Computed values

## Zn3Au9Mg2 (#21)
DFT-r2SCAN results
ΔEf: -0.27 eV/atom

## Au2Sr5Si2 (#64)
DFT-r2SCAN results
ΔEf: -0.58 eV/atom

## C21H24O8S2 (#1)
r2SCAN+rVV10 results
ΔEf: -0.27 eV/atom

## MgCuP2O7 (#2)
r2SCAN+U results
ΔEf: -2.40 eV/atom

## ZnRb2CsH5 (#140)
DFT-r2SCAN results
ΔEf: -0.32 eV/atom

## Ra3RhC3N3 (#176)
DFT-r2SCAN results
ΔEf: -0.64 eV/atom

## IrInBiO6 (#163)
DFT-r2SCAN results
ΔEf: -1.15 eV/atom

## C8H18I4Si2 (#2)
r2SCAN+rVV10 results
ΔEf: -0.22 eV/atom